{"formula": "LaGdO3 (lanthanum gadolinium oxide)", "sg": "Pnma, orthorhombic", "xc": "DFT (r2SCAN)", "per-atom electron population of the occupied La(5d) states": 1.2, "barycentre of the filled part of the La 5d band referenced to the valence band edge E_v [eV]": -1.90, "per-atom electron population of the occupied La(4f) states": 0.2, "barycentre of the filled part of the La 4f band referenced to the valence band edge E_v [eV]": -1.13, "per-atom electron population of the occupied Gd(5d) states": 1.2, "barycentre of the filled part of the Gd 5d band referenced to the valence band edge E_v [eV]": -2.02}
{"formula": "Sc2Rh4Pt2B", "sg": "I4/mmm, tetragonal", "xc": "DFT (r2SCAN)", "per-atom electron population of the occupied Sc(3d) states": 1.8, "barycentre of the filled part of the Sc 3d band referenced to the Fermi energy [eV]": -2.58, "per-atom electron population of the occupied Rh(4d) states": 8.3, "barycentre of the filled part of the Rh 4d band referenced to the Fermi energy [eV]": -2.59, "per-atom electron population of the occupied Pt(5d) states": 8.8, "barycentre of the filled part of the Pt 5d band referenced to the Fermi energy [eV]": -3.87}
{"formula": "MgFeV(P2O7)2", "sg": "P1, triclinic", "xc": "r2SCAN+U", "per-atom electron population of the occupied O(2p) states": 5.1, "barycentre of the filled part of the O 2p band referenced to the valence band edge E_v [eV]": -4.56}
{"formula": "BaPdSb", "sg": "I41md, tetragonal", "xc": "r2SCAN+rVV10", "per-atom electron population of the occupied Sb(5p) states": 4.2, "barycentre of the filled part of the Sb 5p band referenced to the Fermi energy [eV]": -2.18}
{"formula": "ScHf3N2", "sg": "P-3m1", "xc": "DFT (r2SCAN)", "per-atom electron population of the occupied Sc(3d) states": 1.7, "barycentre of the filled part of the Sc 3d band referenced to the Fermi energy [eV]": -1.89, "per-atom electron population of the occupied Hf(5d) states": 2.7, "barycentre of the filled part of the Hf 5d band referenced to the Fermi energy [eV]": -2.22, "per-atom electron population of the occupied N(2p) states": 4.1, "barycentre of the filled part of the N 2p band referenced to the Fermi energy [eV]": -5.05}
{"formula": "Sc3Ir2CuAl3", "sg": "P-62m", "xc": "DFT (r2SCAN)", "per-atom electron population of the occupied Al(3p) states": 2.4, "barycentre of the filled part of the Al 3p band referenced to the Fermi energy [eV]": -3.23}
{"formula": "CuInI3Br", "sg": "P1, triclinic", "xc": "r2SCAN+rVV10", "per-atom electron population of the occupied Cu(3d) states": 9.8, "barycentre of the filled part of the Cu 3d band referenced to the valence band edge E_v [eV]": -0.90, "per-atom electron population of the occupied In(5s) states": 1.1, "barycentre of the filled part of the In 5s band referenced to the valence band edge E_v [eV]": -6.64, "per-atom electron population of the occupied In(5p) states": 1.6, "per-atom electron population of the occupied I(5p) states": 5.2}
{"formula": "CsBiCr2O8", "sg": "C2/m, monoclinic", "xc": "DFT (r2SCAN)", "per-atom electron population of the occupied Cr(3d) states": 3.9, "barycentre of the filled part of the Cr 3d band referenced to the valence band edge E_v [eV]": -4.07, "per-atom electron population of the occupied O(2p) states": 4.7, "barycentre of the filled part of the O 2p band referenced to the valence band edge E_v [eV]": -2.59}
{"formula": "Cs3OsF7", "sg": "P4/mbm, tetragonal", "xc": "DFT (r2SCAN)", "per-atom electron population of the occupied Cs(5p) states": 5.9, "barycentre of the filled part of the Cs 5p band referenced to the valence band edge E_v [eV]": -7.96, "per-atom electron population of the occupied Os(5d) states": 5.4, "barycentre of the filled part of the Os 5d band referenced to the valence band edge E_v [eV]": -4.05, "per-atom electron population of the occupied F(2p) states": 5.6, "barycentre of the filled part of the F 2p band referenced to the valence band edge E_v [eV]": -5.22}
{"formula": "YSc2In", "sg": "Immm, orthorhombic", "xc": "DFT (r2SCAN)", "per-atom electron population of the occupied In(5p) states": 2.6, "barycentre of the filled part of the In 5p band referenced to the Fermi energy [eV]": -2.02}
{"formula": "TaIrZn", "sg": "P-62m, hexagonal", "xc": "DFT (r2SCAN)", "per-atom electron population of the occupied Ta(5d) states": 4.2, "barycentre of the filled part of the Ta 5d band referenced to the Fermi energy [eV]": -2.64, "per-atom electron population of the occupied Ir(5d) states": 8.1, "barycentre of the filled part of the Ir 5d band referenced to the Fermi energy [eV]": -3.21, "per-atom electron population of the occupied Zn(3d) states": 9.9, "barycentre of the filled part of the Zn 3d band referenced to the Fermi energy [eV]": -7.26}
{"formula": "Ba7Bi3N2", "sg": "Cmmm", "xc": "r2SCAN+rVV10", "per-atom electron population of the occupied Ba(5p) states": 6.0, "barycentre of the filled part of the Ba 5p band referenced to the Fermi energy [eV]": -13.40, "per-atom electron population of the occupied Bi(6s) states": 1.8, "barycentre of the filled part of the Bi 6s band referenced to the Fermi energy [eV]": -9.50, "per-atom electron population of the occupied Bi(6p) states": 4.7, "barycentre of the filled part of the Bi 6p band referenced to the Fermi energy [eV]": -1.03}
{"formula": "VAu8", "sg": "I4/mmm, tetragonal", "xc": "DFT (r2SCAN)", "per-atom electron population of the occupied V(3d) states": 3.8, "barycentre of the filled part of the V 3d band referenced to the Fermi energy [eV]": -1.40, "per-atom electron population of the occupied Au(5d) states": 9.7, "barycentre of the filled part of the Au 5d band referenced to the Fermi energy [eV]": -4.40}
{"formula": "MnNi4Au", "sg": "F-43m, cubic", "xc": "DFT (r2SCAN)", "per-atom electron population of the occupied Mn(3d) states": 5.6, "barycentre of the filled part of the Mn 3d band referenced to the Fermi energy [eV]": -2.83, "per-atom electron population of the occupied Ni(3d) states": 8.9, "barycentre of the filled part of the Ni 3d band referenced to the Fermi energy [eV]": -1.91, "per-atom electron population of the occupied Au(5d) states": 9.7, "barycentre of the filled part of the Au 5d band referenced to the Fermi energy [eV]": -4.96}
{"formula": "Mg4Pd3In8", "sg": "P-4m2", "xc": "DFT (r2SCAN)", "per-atom electron population of the occupied Pd(4d) states": 9.5, "barycentre of the filled part of the Pd 4d band referenced to the Fermi energy [eV]": -3.44, "per-atom electron population of the occupied In(5s) states": 1.3, "barycentre of the filled part of the In 5s band referenced to the Fermi energy [eV]": -5.30, "per-atom electron population of the occupied In(5p) states": 2.2, "barycentre of the filled part of the In 5p band referenced to the Fermi energy [eV]": -3.33}
{"formula": "CdSbAsO6", "sg": "P-31c, trigonal", "xc": "DFT (r2SCAN)", "per-atom electron population of the occupied Cd(4d) states": 9.9, "barycentre of the filled part of the Cd 4d band referenced to the valence band edge E_v [eV]": -5.56, "per-atom electron population of the occupied Sb(5s) states": 0.7, "barycentre of the filled part of the Sb 5s band referenced to the valence band edge E_v [eV]": -7.77, "per-atom electron population of the occupied Sb(5p) states": 1.1, "barycentre of the filled part of the Sb 5p band referenced to the valence band edge E_v [eV]": -4.29}
{"formula": "KScHBP2O9", "sg": "P-1", "xc": "DFT (r2SCAN)", "per-atom electron population of the occupied B(2p) states": 1.1, "barycentre of the filled part of the B 2p band referenced to the valence band edge E_v [eV]": -6.42, "per-atom electron population of the occupied P(3p) states": 1.1, "barycentre of the filled part of the P 3p band referenced to the valence band edge E_v [eV]": -5.05, "per-atom electron population of the occupied O(2p) states": 5.0, "barycentre of the filled part of the O 2p band referenced to the valence band edge E_v [eV]": -2.79}
{"formula": "Hf2Pt9Bi", "sg": "P4/mmm", "xc": "DFT (r2SCAN)", "per-atom electron population of the occupied Bi(6p) states": 3.0, "barycentre of the filled part of the Bi 6p band referenced to the Fermi energy [eV]": -5.42}
{"formula": "Mg4SnSi", "sg": "R-3m", "xc": "DFT (r2SCAN)", "per-atom electron population of the occupied Sn(5s) states": 1.7, "barycentre of the filled part of the Sn 5s band referenced to the valence band edge E_v [eV]": -7.82, "per-atom electron population of the occupied Sn(5p) states": 4.7, "barycentre of the filled part of the Sn 5p band referenced to the valence band edge E_v [eV]": -2.36, "per-atom electron population of the occupied Si(3p) states": 4.6, "barycentre of the filled part of the Si 3p band referenced to the valence band edge E_v [eV]": -2.65}
{"formula": "Ba3CdTi2O8", "sg": "P-3m1, trigonal", "xc": "DFT (r2SCAN)", "per-atom electron population of the occupied Ba(5p) states": 6.0, "barycentre of the filled part of the Ba 5p band referenced to the valence band edge E_v [eV]": -10.39, "per-atom electron population of the occupied Cd(4d) states": 10, "barycentre of the filled part of the Cd 4d band referenced to the valence band edge E_v [eV]": -5.85, "per-atom electron population of the occupied Ti(3d) states": 2.2, "barycentre of the filled part of the Ti 3d band referenced to the valence band edge E_v [eV]": -1.84}
{"formula": "Mg12Pd5Ga2", "sg": "C2/m, monoclinic", "xc": "DFT (r2SCAN)", "per-atom electron population of the occupied Pd(4d) states": 9.6, "barycentre of the filled part of the Pd 4d band referenced to the Fermi energy [eV]": -3.20, "per-atom electron population of the occupied Ga(4s) states": 1.6, "barycentre of the filled part of the Ga 4s band referenced to the Fermi energy [eV]": -6.47, "per-atom electron population of the occupied Ga(4p) states": 3.5, "barycentre of the filled part of the Ga 4p band referenced to the Fermi energy [eV]": -2.59}
{"formula": "C8H14CdO12", "sg": "P-1, triclinic", "xc": "r2SCAN+rVV10", "per-atom electron population of the occupied Cd(4d) states": 10, "barycentre of the filled part of the Cd 4d band referenced to the valence band edge E_v [eV]": -5.47, "per-atom electron population of the occupied H(1s) states": 0.5, "barycentre of the filled part of the H 1s band referenced to the valence band edge E_v [eV]": -6.15, "per-atom electron population of the occupied C(2p) states": 2.4, "barycentre of the filled part of the C 2p band referenced to the valence band edge E_v [eV]": -4.86}
{"formula": "Cs2NaCoH6", "sg": "P-3m1", "xc": "DFT (r2SCAN)", "per-atom electron population of the occupied Cs(5p) states": 6.0, "barycentre of the filled part of the Cs 5p band referenced to the valence band edge E_v [eV]": -8.73, "per-atom electron population of the occupied Co(3d) states": 7.9, "barycentre of the filled part of the Co 3d band referenced to the valence band edge E_v [eV]": -0.60, "per-atom electron population of the occupied H(1s) states": 1.4, "barycentre of the filled part of the H 1s band referenced to the valence band edge E_v [eV]": -2.43}
{"formula": "C11H16Cl2CuN4", "sg": "P-1, triclinic", "xc": "r2SCAN+rVV10", "per-atom electron population of the occupied N(2p) states": 3.3, "barycentre of the filled part of the N 2p band referenced to the valence band edge E_v [eV]": -5.16, "per-atom electron population of the occupied H(1s) states": 0.6, "barycentre of the filled part of the H 1s band referenced to the valence band edge E_v [eV]": -4.96, "per-atom electron population of the occupied Cu(3d) states": 9.3, "barycentre of the filled part of the Cu 3d band referenced to the valence band edge E_v [eV]": -2.16}